First-principles data

TiTcB2 in Pnma, (101) surface
functional: r²SCAN
electron work function: 3.63 eV

Tm2CdIn5 in Pbam, (201) surface
functional: r²SCAN
electron work function: 4.01 eV

Sn2TlSe3(10-12) surface in P-3m1
functional: r2SCAN+rVV10
electron work function: 4.16 eV

Al3Pd4Sc(01-15) surface in R-3m
functional: r²SCAN
electron work function: 4.21 eV

HoPt in Cmcm, (110) surface
functional: r²SCAN
electron work function: 2.56 eV

Ti2CuGe4 in Cmcm, (171) surface
functional: r²SCAN
electron work function: 4.57 eV

AuGeTe in P-3m1, (0001) surface
functional: r2SCAN+D4
electron work function: 4.78 eV

Pt2Rh5(112) surface in C2/m
functional: r²SCAN
electron work function: 5.33 eV

La2Te(100) surface in Pnma
functional: r2SCAN+rVV10
electron work function: 3.22 eV

La2CaSb2(110) surface in P4/mbm
functional: r2SCAN+rVV10
electron work function: 3.11 eV

Ti3HfN4(201) surface in Cmmm
functional: r²SCAN
electron work function: 2.51 eV

Pd3B(021) surface in Pnma
functional: r²SCAN
electron work function: 4.76 eV

Pd5La(11-22) surface in P6/mmm
functional: r²SCAN
electron work function: 4.15 eV

Zr2PbO2(001) surface in I4/mmm
functional: r²SCAN
electron work function: 5.14 eV

NiNb3(221) surface in Pm-3n, no spin
functional: r²SCAN
electron work function: 3.81 eV

AlNbPd2(110) surface in P4/mmm
functional: r²SCAN
electron work function: 4.43 eV

Sc5As4S in Immm, (105) surface
functional: r²SCAN
electron work function: 3.79 eV

Pt3Y5(11-22) surface in P6_3/mcm
functional: r²SCAN
electron work function: 3.18 eV

Os2ThGe2(116) surface in I4/mmm
functional: r2SCAN+rVV10
electron work function: 4.07 eV

Sc2Ni2Zn in P4/m, (130) surface, no spin
functional: r²SCAN
electron work function: 3.63 eV

Ta2Al4C5 in R-3m, (0001) surface
functional: r²SCAN
electron work function: 3.67 eV

AlMnCo2(110) surface in Fm-3m
functional: r²SCAN
electron work function: 4.73 eV

PdNb3(310) surface in Pm-3n
functional: r²SCAN
electron work function: 4.02 eV

Pd6Na2P(110) surface in Fm-3m
functional: r²SCAN
electron work function: 4.19 eV

TlAs(100) surface in C2/m
functional: r²SCAN
electron work function: 3.34 eV

Y2N(0001) surface in P-3m1
functional: r2SCAN+rVV10
electron work function: 4.01 eV

GaNi2S3(010) surface in Cc, no spin
functional: GGA-PBEsol
electron work function: 5.45 eV

PdTh2(312) surface in I4/mcm
functional: r²SCAN
electron work function: 3.27 eV

FePt2 in I4/mmm, (001) surface
functional: r²SCAN
electron work function: 5.08 eV

Th2Ge in I4/mcm, (312) surface
functional: r²SCAN
electron work function: 3.23 eV

C15 Zn2Zr(100) surface in Fd-3m
functional: r²SCAN
electron work function: 3.64 eV

Ni9Fe2Sb(01-11) surface in P-3m1
functional: r²SCAN
electron work function: 4.45 eV